{"formula": "C6H12Cl2GeSe2", "sg": "Cmc21", "xc": "r2SCAN+rVV10 shifted to the HSE06 gap", "static refractive index n(0)": 1.97, "ion-clamped dielectric constant": 3.87, "real refractive index (589 nm)": 2.07, "birefringence Δn at long wavelengths": 0.303, "birefringence value (Δn) at λ = 589 nm": 0.461, "constringence": 11}
{"formula": "La2SiO4(CN2)", "sg": "#2", "xc": "r2SCAN shifted to the HSE06 gap", "static refractive index n(0)": 1.90, "ion-clamped dielectric constant": 3.63, "real refractive index (589 nm)": 1.94, "birefringence Δn at long wavelengths": 0.272, "birefringence value (Δn) at λ = 589 nm": 0.299, "constringence": 38}
{"formula": "Tl3ZnBr5", "sg": "#140", "xc": "r2SCAN shifted to the HSE06 gap+SOC", "static refractive index n(0)": 2.21, "ion-clamped dielectric constant": 4.89, "real refractive index (589 nm)": 2.33, "birefringence Δn at long wavelengths": 0.048, "birefringence value (Δn) at λ = 589 nm": 0.066, "constringence": 13}
{"formula": "potassium tetrathiomolybdate(VI)", "sg": "#62", "xc": "r2SCAN+rVV10 shifted to the HSE06 gap", "static refractive index n(0)": 2.39, "ion-clamped dielectric constant": 5.73, "real refractive index (589 nm)": 2.80, "birefringence Δn at long wavelengths": 0.071, "birefringence value (Δn) at λ = 589 nm": 0.218, "direct absorption edge (α = 1 μm⁻¹) [eV]": 2.29}
{"formula": "AuO(OH)", "sg": "#2", "xc": "r2SCAN shifted to the HSE06 gap", "static refractive index n(0)": 2.24, "ion-clamped dielectric constant": 5.04, "real refractive index (589 nm)": 2.36, "birefringence Δn at long wavelengths": 0.326, "birefringence value (Δn) at λ = 589 nm": 0.383, "direct absorption edge (α = 1 μm⁻¹) [eV]": 2.78}
{"formula": "Cs3Sr2PaSe6", "sg": "#12", "xc": "r2SCAN+rVV10 shifted to the HSE06 gap", "static refractive index n(0)": 2.14, "ion-clamped dielectric constant": 4.59, "real refractive index (589 nm)": 2.26, "birefringence Δn at long wavelengths": 0.025, "birefringence value (Δn) at λ = 589 nm": 0.038, "constringence": 11}
{"formula": "Li2CrTc3O8", "sg": "R3m", "xc": "r2SCAN+U shifted to the HSE06 gap", "static refractive index n(0)": 3.06, "ion-clamped dielectric constant": 9.35, "real refractive index (589 nm)": 2.71, "birefringence Δn at long wavelengths": 0.858, "birefringence value (Δn) at λ = 589 nm": 0.506, "direct absorption edge (α = 1 μm⁻¹) [eV]": 0.95}
{"formula": "CsRbLi4As2", "sg": "Pmm2", "xc": "r2SCAN+rVV10 shifted to the HSE06 gap", "static refractive index n(0)": 2.40, "ion-clamped dielectric constant": 5.74, "real refractive index (589 nm)": 2.82, "birefringence Δn at long wavelengths": 0.106, "birefringence value (Δn) at λ = 589 nm": 0.401, "direct absorption edge (α = 1 μm⁻¹) [eV]": 1.86}
{"formula": "Mg2MnTe3", "sg": "#9", "xc": "r2SCAN+rVV10 shifted to the HSE06 gap", "static refractive index n(0)": 2.31, "ion-clamped dielectric constant": 5.34, "real refractive index (589 nm)": 2.45, "birefringence Δn at long wavelengths": 0.013, "birefringence value (Δn) at λ = 589 nm": 0.022, "constringence": 12}
{"formula": "Cs5HI4", "sg": "#79", "xc": "r2SCAN+rVV10 shifted to the HSE06 gap", "static refractive index n(0)": 1.69, "ion-clamped dielectric constant": 2.86, "real refractive index (589 nm)": 1.73, "birefringence Δn at long wavelengths": 0.001, "birefringence value (Δn) at λ = 589 nm": 0.002, "constringence": 25}
{"formula": "BeCN2", "sg": "#122", "xc": "r2SCAN shifted to the HSE06 gap", "static refractive index n(0)": 1.92, "ion-clamped dielectric constant": 3.70, "real refractive index (589 nm)": 1.96, "birefringence Δn at long wavelengths": 0.597, "birefringence value (Δn) at λ = 589 nm": 0.639, "constringence": 39}
{"formula": "DyPtF7", "sg": "#14", "xc": "r2SCAN shifted to the HSE06 gap", "static refractive index n(0)": 1.63, "ion-clamped dielectric constant": 2.64, "real refractive index (589 nm)": 1.64, "birefringence Δn at long wavelengths": 0.012, "birefringence value (Δn) at λ = 589 nm": 0.013, "constringence": 48}
{"formula": "V2O3F", "sg": "#38", "xc": "r2SCAN+U shifted to the HSE06 gap", "static refractive index n(0)": 2.50, "ion-clamped dielectric constant": 6.27, "real refractive index (589 nm)": 3.36, "birefringence Δn at long wavelengths": 0.212, "birefringence value (Δn) at λ = 589 nm": 0.560, "direct absorption edge (α = 1 μm⁻¹) [eV]": 2.07}
{"formula": "HoErCF2", "sg": "#156", "xc": "r2SCAN shifted to the HSE06 gap", "static refractive index n(0)": 2.46, "ion-clamped dielectric constant": 6.07, "real refractive index (589 nm)": 3.03, "birefringence Δn at long wavelengths": 0.251, "birefringence value (Δn) at λ = 589 nm": 0.781, "direct absorption edge (α = 1 μm⁻¹) [eV]": 2.16}
{"formula": "NaBaInSe3", "sg": "#63", "xc": "r2SCAN+rVV10 shifted to the HSE06 gap", "static refractive index n(0)": 2.39, "ion-clamped dielectric constant": 5.71, "real refractive index (589 nm)": 2.68, "birefringence Δn at long wavelengths": 0.043, "birefringence value (Δn) at λ = 589 nm": 0.075, "direct absorption edge (α = 1 μm⁻¹) [eV]": 2.06}
{"formula": "Cu2CdGeSe2S2", "sg": "#5", "xc": "r2SCAN shifted to the HSE06 gap", "static refractive index n(0)": 2.87, "ion-clamped dielectric constant": 8.21, "real refractive index (589 nm)": 3.19, "birefringence Δn at long wavelengths": 0.144, "birefringence value (Δn) at λ = 589 nm": 0.169, "direct absorption edge (α = 1 μm⁻¹) [eV]": 1.24}